Calculated properties

r²SCAN gives the (11-20) surface plane of rhombohedral Cu3Al4 (space group R-3m) (5.6 Å film) a mean distance to the nearest neighbour of 2.458 Å, a distance between the film's outermost nuclei of 4.231 Å and a shortest distance between two atoms of 2.411 Å.

r²SCAN gives the (001) surface plane of orthorhombic SrIrIn2 (space group Cmcm) (4.0 Å film) a mean distance to the nearest neighbour of 2.774 Å, a distance between the film's outermost nuclei of 3.090 Å and a shortest distance between two atoms of 2.709 Å.

r²SCAN gives the (001) surface plane of monoclinic Sc4FeBi (space group C2/c) (10.3 Å film) a mean distance to the nearest neighbour of 2.585 Å, a distance between the film's outermost nuclei of 9.463 Å and a shortest distance between two atoms of 2.369 Å.

PBEsol predicts that the (101) surface plane of tetragonal EuRu2As2 (space group I4/mmm) (7.7 Å film) has a mean distance to the nearest neighbour of 2.525 Å, a distance between the film's outermost nuclei of 6.771 Å and a shortest distance between two atoms of 2.348 Å.

r²SCAN gives the (10-10) surface plane of hexagonal HfPdAs (space group P-62m) (11.5 Å film) a mean distance to the nearest neighbour of 2.591 Å, a distance between the film's outermost nuclei of 10.08 Å and a shortest distance between two atoms of 2.457 Å.

HSE06 predicts that the (001) surface plane of orthorhombic ScAsSe (space group Pnma) (4.5 Å film) has a mean distance to the nearest neighbour of 2.562 Å, a distance between the film's outermost nuclei of 3.526 Å and a shortest distance between two atoms of 2.562 Å.

PBEsol gives the (11-20) surface plane of hexagonal InSn (space group P-6m2) (14.6 Å film) a mean distance to the nearest neighbour of 3.174 Å, a distance between the film's outermost nuclei of 13.16 Å and a shortest distance between two atoms of 3.102 Å.

r²SCAN gives the (100) surface plane of orthorhombic SrIn5 (space group Cmmm) (4.7 Å film) a mean distance to the nearest neighbour of 3.229 Å, a distance between the film's outermost nuclei of 3.105 Å and a shortest distance between two atoms of 3.135 Å.

r²SCAN gives the (10-10) surface plane of hexagonal SrPtZn (space group P-62m) (6.3 Å film) a mean distance to the nearest neighbour of 2.772 Å, a distance between the film's outermost nuclei of 5.264 Å and a shortest distance between two atoms of 2.641 Å.

r²SCAN predicts that the (001) surface of Hf2Ta3 (space group C2/m) (14.5 Å film) has a mean distance to the nearest neighbour of 2.793 Å, a distance between the film's outermost nuclei of 13.89 Å and a shortest distance between two atoms of 2.660 Å.

PBEsol gives the (11-20) surface plane of trigonal TlCrOsO6 (space group P312) (5.1 Å film) a mean distance to the nearest neighbour of 1.841 Å, a distance between the film's outermost nuclei of 5.954 Å and a shortest distance between two atoms of 1.569 Å.

rVV10 gives an atomically thin sheet of triclinic In2SiS3 (space group P-1) (2 layers) a mean distance to the nearest neighbour of 2.400 Å, a height between the outermost atoms of 10.18 Å and a mean spacing of the layers of 5.909 Å.

r²SCAN predicts that the (100) surface plane of tetragonal YSc4N5 (space group I4/m) (10.8 Å film) has a mean distance to the nearest neighbour of 2.161 Å, a distance between the film's outermost nuclei of 9.897 Å and a shortest distance between two atoms of 2.002 Å.

r²SCAN predicts that the (110) surface plane of tetragonal Hf2Pt3Pd (space group P4mm) (4.8 Å film) has a mean distance to the nearest neighbour of 2.642 Å, a distance between the film's outermost nuclei of 2.320 Å and a shortest distance between two atoms of 2.622 Å.

PBEsol predicts that a slab model of the (110) surface of AuAg8 (about 12 Å thick ({100} on the underlying cubic axes), with Cd for the outermost Ag) has a mean distance to the nearest neighbour of 2.864 Å, a height between the outermost atoms of 10.41 Å and a distance from a replaced site to the nearest atom of the rest of the film of 2.942 Å.

r²SCAN predicts that the (11-20) surface of Rh3Cu (space group R-3m) (8.0 Å film) has a mean distance to the nearest neighbour of 2.535 Å, a distance between the film's outermost nuclei of 6.459 Å and a shortest distance between two atoms of 2.500 Å.